First-principles data

| formula | symmetry | case | theory | volume [Å^3/atom] |
|---|---|---|---|---|
| In4P3Cl3 | #2 | (001) in-plane biaxial strain of +2% | PBE+D3(BJ) | 25.2 |
| CdHgS2 | #46 | - | Stillinger-Weber (force field) | 25.0 |